DFT results

At the DFT (r2SCAN) level, Co5Ta4 (#139) shows a site-projected magnetic moment of Ta of -0.07 Bohr magnetons.

According to DFT (r2SCAN), V5MoRu4 (P4/mmm) has an interband ε2 at 3 eV of 32 and an interband ε2 at 5 eV of 13.

At the r2SCAN with spin–orbit coupling level, MgKBr2Cl (#11) shows a spin-orbit-induced spin splitting in the valence band of 0.00 meV, a valence-band spin-splitting strength αv of 0.00 eV Å, a conduction-band spin splitting of 0.00 meV and a spin-splitting coefficient αCB of 0.00 eV Å.

According to r2SCAN+rVV10, CH3EuO7S (#78) has a bulk modulus B0 of 62 GPa.